{"compound": "WSSe", "space_group": "P2/m", "system": "on the lattice of CrSSe", "method": "rev-vdW-DF2", "density of electronic states g(E) within roughly 0.2 eV on either side of the Fermi level [states/eV per atom]": 0.322}
{"compound": "Ti3Hf2C2N3", "space_group": "Imm2", "system": "+1% biaxial strain in the (001) plane", "method": "DFT (PBEsol)", "density of electronic states g(E) within roughly 0.2 eV on either side of the Fermi level [states/eV per atom]": 0.343}
{"compound": "TiC", "space_group": "P6_3/mmc", "method": "rVV10", "density of electronic states g(E) within roughly 0.2 eV on either side of the Fermi level [states/eV per atom]": 0.132}
{"compound": "MoSi2-type Au2Al", "space_group": "I4/mmm", "method": "rVV10", "density of electronic states g(E) within roughly 0.2 eV on either side of the Fermi level [states/eV per atom]": 0.236, "Fermi-surface average of vF [10⁵ m/s]": 11.69}
{"compound": "YP", "space_group": "Fm-3m", "method": "DFT (PBE)", "density of electronic states g(E) within roughly 0.2 eV on either side of the Fermi level [states/eV per atom]": 0.108, "GH [GPa]": 61.04, "VRH-averaged elastic modulus E [GPa]": 148.8, "C11 [GPa]": 204.9, "C12 [GPa]": 29.88, "C44 [GPa]": 47.79}
{"compound": "Pb3GeSn2", "space_group": "I-4m2", "system": "at 3 GPa", "method": "r²SCAN+rVV10", "density of electronic states g(E) within roughly 0.2 eV on either side of the Fermi level [states/eV per atom]": 0.134}
{"compound": "FeCo3", "space_group": "P-6m2", "method": "r2SCAN meta-GGA", "density of electronic states g(E) within roughly 0.2 eV on either side of the Fermi level [states/eV per atom]": 0.869, "Fermi-surface average of vF [10⁵ m/s]": 3.134, "near-EF spin polarization [%]": -70.16, "highest spin magnetic moment among all atomic sites [μ_B]": 2.778}
{"compound": "Mo2Pd2NiSi4", "space_group": "P3m1", "method": "DFT (PBEsol)", "density of electronic states g(E) within roughly 0.2 eV on either side of the Fermi level [states/eV per atom]": 0.490}
{"compound": "SnMoSe4", "system": "ultrathin sheet, +2.4% uniaxial strain in its plane, at right angles to a shortest lattice vector, other dimensions held", "method": "DFT-LDA", "density of electronic states g(E) within roughly 0.2 eV on either side of the Fermi level [states/eV per atom]": 0.331, "uniaxial stress (tension positive) [N/m]": 1.588}
{"compound": "Sr2Ti2Sb2OF2", "space_group": "I4/mmm", "system": "on the lattice of Sr2Ti2As2OF2", "method": "DFT (PBEsol)", "density of electronic states g(E) within roughly 0.2 eV on either side of the Fermi level [states/eV per atom]": 0.388}
{"compound": "NbS2", "space_group": "P-3m1", "method": "DFT-LDA", "density of electronic states g(E) within roughly 0.2 eV on either side of the Fermi level [states/eV per atom]": 0.519, "Fermi-surface average of vF [10⁵ m/s]": 5.083}
{"compound": "LiAgGa2", "space_group": "Fm-3m", "method": "DFT (PBE)", "density of electronic states g(E) within roughly 0.2 eV on either side of the Fermi level [states/eV per atom]": 0.308, "C11 [GPa]": 56.07, "C12 [GPa]": 56.25, "C44 [GPa]": 32.85}
{"compound": "HfNiGeSi", "space_group": "Pm", "system": "+2.4% biaxial strain in the (001) plane", "method": "DFT (PBEsol)", "density of electronic states g(E) within roughly 0.2 eV on either side of the Fermi level [states/eV per atom]": 0.549, "mean in-plane normal stress in the tension-positive convention [GPa]": 3.631}
{"compound": "Mn2Te3", "space_group": "R-3c", "method": "WC", "density of electronic states g(E) within roughly 0.2 eV on either side of the Fermi level [states/eV per atom]": 0.743, "highest spin magnetic moment among all atomic sites [μ_B]": 2.760}
{"compound": "CrTiMoN3", "space_group": "P3m1", "method": "r2SCAN meta-GGA", "density of electronic states g(E) within roughly 0.2 eV on either side of the Fermi level [states/eV per atom]": 0.424, "near-EF spin polarization [%]": -23.71, "highest spin magnetic moment among all atomic sites [μ_B]": 2.634}
{"compound": "BaAs2", "space_group": "P6/mmm", "method": "DFT-LDA", "density of electronic states g(E) within roughly 0.2 eV on either side of the Fermi level [states/eV per atom]": 0.519}
{"compound": "ordered Hg0.5Zn0.5S", "space_group": "R-3m", "system": "on the lattice of CdZnS2", "method": "DFT (PBE)", "density of electronic states g(E) within roughly 0.2 eV on either side of the Fermi level [states/eV per atom]": 0.284, "Fermi-surface average of vF [10⁵ m/s]": 4.211}
{"compound": "Ge2SiC", "space_group": "P-6m2", "method": "DFT-LDA", "density of electronic states g(E) within roughly 0.2 eV on either side of the Fermi level [states/eV per atom]": 0.204, "Fermi-surface average of vF [10⁵ m/s]": 3.490}
{"compound": "PtPdSi", "space_group": "P3m1", "system": "on the lattice of PtNiSi", "method": "vdW-DF2", "density of electronic states g(E) within roughly 0.2 eV on either side of the Fermi level [states/eV per atom]": 0.285}
{"compound": "Al2NP", "space_group": "P-3m1", "method": "r2SCAN meta-GGA", "density of electronic states g(E) within roughly 0.2 eV on either side of the Fermi level [states/eV per atom]": 0.197}
{"compound": "SrCaRuO4", "space_group": "I4mm", "method": "DFT (PBE)", "density of electronic states g(E) within roughly 0.2 eV on either side of the Fermi level [states/eV per atom]": 0.454}
{"compound": "MnSn", "space_group": "P2_13", "method": "DFT-LDA", "density of electronic states g(E) within roughly 0.2 eV on either side of the Fermi level [states/eV per atom]": 0.626, "near-EF spin polarization [%]": -26.50, "highest spin magnetic moment among all atomic sites [μ_B]": 2.744}
{"compound": "Au4PbSiP2Bi2", "space_group": "Amm2", "system": "on the lattice of Au4PbSiP2Sb2", "method": "DFT (PBEsol)", "density of electronic states g(E) within roughly 0.2 eV on either side of the Fermi level [states/eV per atom]": 0.356}
{"compound": "Ag2MnSi", "space_group": "Fm-3m", "method": "r2SCAN meta-GGA", "density of electronic states g(E) within roughly 0.2 eV on either side of the Fermi level [states/eV per atom]": 0.243, "Fermi-surface average of vF [10⁵ m/s]": 8.255, "near-EF spin polarization [%]": -19.96, "highest spin magnetic moment among all atomic sites [μ_B]": 4.136}